According to r2SCAN meta-GGA, a Ga atom (bonded to 4 O; to 5 O without the defect; 3.23 Å from the defect) at interstitial H (charge +1; as a hydroxyl; nearest metals Ga at 2.5 Å, Zn at 2.6 Å, Ga at 2.7 Å, In at 2.7 Å and In at 2.8 Å) in a-InGaZnO (In:Ga:Zn = 1:1:2) (remark: such values missed their lab check; a learned potential made the glass; includes a lasting rearrangement of the glass) has a ⁷¹Ga C_Q of -21.0 MHz and a ηQ of 0.60.
According to HISS, the N_O defect near the polar-face SiO2/4H-SiC interface (depth 0.9 Å from interface 1 into amorphous SiO2, 4H-SiC Si face (0001), site bonded to 2 Si) (remark: one site in one model; its rebonding leaves an atom further out short of a bond; not converged with the cell's size; the same calculation in HSE06 missed its lab check) has an effective Hubbard correlation energy U of the defect at charge +1 of 0.30 eV.
According to r²SCAN+rVV10 on rev-vdW-DF2 geometries, an ordered monolayer of the thiol C4H10S (R-SH → RS* + ½ H2, R = butyl) on clean titanium (0001) surface (2-molecule cell, 5.39 molecules/nm²) (remark: this kind of calculation missed its lab check; r2SCAN+rVV10's magnetism here may be an artefact; such changes were mostly too negative; without spin, though the layer may be magnetic) has a work function change upon coating of -2.36 eV.
According to r²SCAN + spin-orbit coupling, Ni3Sn4 (C2/m) (remark: not checked against measurements) has a G/A (ballistic) across (001) of 0.484 ×10¹⁵ S/m², a G/A (ballistic) across (100) of 0.410 ×10¹⁵ S/m², a G/A (ballistic) across (010) of 0.625 ×10¹⁵ S/m², a G/A (ballistic) across (110) of 0.606 ×10¹⁵ S/m², a G/A (ballistic) across (101) of 0.427 ×10¹⁵ S/m² and a G/A (ballistic) across (011) of 0.604 ×10¹⁵ S/m².
According to r2SCAN meta-GGA, an In atom (bonded to 6 O; 3.79 Å from the defect) at an O vacancy holding one H (charge -1; as H on metal; the missing O was bonded to 3 Ga; nearest metals Ga at 1.8 Å, Ga at 1.8 Å, Ga at 2.0 Å, Ga at 3.3 Å and Ga at 3.6 Å) in a-InGaO (In:Ga = 1:5) (remark: not checked against measurements; a learned potential made the glass; metals trap two of the electrons, and in HSE06 such forms are almost never as stable as charge +1; without the cell's charged background, about 0.2 eV higher per unit of positive charge; with the core hole its sign may differ) has an initial-state In 1s core-level binding energy shift relative to the In average in the defect-free film of -0.41 eV and an In 1s BE shift (initial state only, same atom, defective minus pristine) of -0.02 eV.
At the harmonic transition-state theory on RPBE//rev-vdW-DF2 level, EtCp ligand loss, Al(CH3CH(CH2)CH3)2(EtCp)* → Al(CH3CH(CH2)CH3)2* + EtCp*, on the Al/Ru-terminated RuAl(110) surface (remark: an adsorbate's ring lies on the surface, and has nearly left its metal) shows a log10(kf/s⁻¹) at 200 °C of 12.7, a log10(kf/s⁻¹) at 300 °C of 12.9 and a log10(kf/s⁻¹) at 400 °C of 13.1.
At the harmonic transition-state theory on optB88-vdW//rev-vdW-DF2 level, the reaction AlH3(N(CH3)3)* → AlH2(N(CH3)3)* + H* on Mo(110) precovered with 5.3 I per nm² (1.12 nm² cell) (remark: the same calculation in rev-vdW-DF2 missed its lab check on clean surfaces' barriers; may be too fast, as any rise to the separated fragments isn't counted) shows a log₁₀ of the reaction probability per gas-surface collision at 300 °C, without blocking by the layer of 0.0.
At the rev-vdW-DF2//r²SCAN+rVV10 level, the reaction O-H* + TaF5 → O-TaF4* + HF (first ligand exchange) on hydroxylated α-Al2O3(0001) with 15.3 bridging OH per nm² (calculated in a cell of 1.37 square nanometers) (remark: not checked against measurements; includes a rearrangement of the surface) shows a reactant Ead (negative for exothermic adsorption) of -1.76 eV.
According to optB88-vdW//rev-vdW-DF2, the reaction SiH3N(CH3)2* → N(CH3)2* + SiH3* on Si-terminated PtSi(011) (axes b < a < c) precovered with 6.3 Cl per nm² (1.58 nm² of surface per periodic cell) (remark: the same calculation in rev-vdW-DF2 missed its lab check on clean surfaces' barriers; the surface itself rearranges) has a transition-state energy relative to the adsorbed reactant of 1.16 eV and a transition-state energy referenced to the vapor-phase reactant of 0.66 eV.
At the ωB97M-V/SMD//B3LYP-D4 level, the aqueous cleavage of the Si-Ge bond of Si(OH)-Ge at a corner of a ten-atom cage cut from silicon and capped with H, as on a (111) face, with Si elsewhere (a cluster model of SiGe) by OH⁻ (direct mechanism with no adduct intermediate, 3 additional explicit waters, etchant concentration 1 mol/L) (remark: this method missed its lab check; ωB97M-V's barriers for Ge and SiGe are far above those from measured etch rates) shows a gas-phase ΔEel part of the activation Gibbs energy at 25 °C of 23.3 kJ mol⁻¹, an implicit solvation term in ΔG‡ (25 °C) of 28.6 kJ mol⁻¹, a ZPE contribution to ΔG‡ at 25 °C of -0.7 kJ mol⁻¹, a thermal enthalpy component of the free energy barrier at 25 °C of -4.6 kJ mol⁻¹ and an entropic component of the activation free energy (−TΔS, 25 °C) of 12.9 kJ mol⁻¹.
According to LAK on r²SCAN geometries, an O atom (bonded to 1 In and 3 Zn; 2.73 Å from the defect) at two interstitial H from a split H2 (charge 0; as one H on metal and a hydroxyl; the metals nearest to either H are Zn at 1.9 Å, In at 1.9 Å, Ga at 2.4 Å, In at 2.5 Å and Zn at 3.2 Å) in amorphous InGaZnO4 of low density (4.75 g/cm³) (remark: such values missed their lab check; a learned potential made the glass; the sign means little, as η is near 1) has a C_Q(¹⁷O) of 1.49 MHz.
According to PBEsol on HSE06 geometries, a tungsten substitutional on hafnium in ordered Hf0.5Zr0.5O2 (Pc, no. 7) (polar orthorhombic phase, alternating Hf/Zr (001) layers, charge state -1, S = 3/2, approximately C1 symmetry) has a total spin population on the Hf atoms of 0.07 electrons, a total spin population on the O atoms of 0.70 electrons, a total spin population on the W atoms of 1.98 electrons and a total spin population on the Zr atoms of 0.25 electrons.
According to ωB97M-V//ωB97X-D3(BJ), the exchange reaction SnH3(CH3)(g) + SiH4(g) → SnH4(g) + SiH3CH3(g) has a κ_Eckart (highest TS, 100 °C) of 1.2, a κ_Eckart (highest TS, 200 °C) of 1.1, a κ_Eckart (highest TS, 300 °C) of 1.1 and a κ_Eckart (highest TS, 400 °C) of 1.1.
According to HSE06 ΔSCF on r²SCAN+rVV10 geometries, a C atom (in C4H12N2Sn; bonded to 3 H and N; one of 4 alike) of the adsorbed product of the step O-H* + O-Sn(NMe2)3* → (O)2Sn(NMe2)2* + HNMe2 (earlier: Sn(NMe2)4 binds at O-H and loses NMe2 as HNMe2) on hydroxylated monoclinic HfO2(-111), with 2.3 terminal OH and 2.3 bridging OH per nm² (coverage 0.76 per nm²) (remark: not checked against measurements; the product may have lower forms) has a ΔBE(C 1s) relative to C bound to 3 H and N in TDMASn vapor of -0.35 eV.
At the HSE06 hybrid DFT level, a silicon substitutional on zirconium adjacent to an oxygen-site vacancy in baddeleyite (zirconium(IV) oxide) (charge +1, spin 1/2, on the O site with 3 Zr at a mean 2.09 Å, about C1 symmetry, nucleus: O with 4 Zr at 2.16 to 2.35 Å, 5.96 Å from the atom with the most spin) (remark: this charge is never the stable one) shows a smallest-magnitude principal value of the ¹⁷O hyperfine tensor of -16.9 MHz, a ¹⁷O principal hyperfine coupling constant (middle by magnitude) of -17.0 MHz, a ¹⁷O A-tensor eigenvalue of largest magnitude of -20.8 MHz and a core correction A1c to the ¹⁷O Fermi-contact hyperfine coupling of 0.60 MHz.
According to DD-RSH-CAM, platinum at an interstitial site in rhombohedral barium metatitanate (remark: a lower state may be missing; this method missed its lab check on levels) has an emission FWHM at 300 K for electron capture in charge state +3 of 0.67 eV.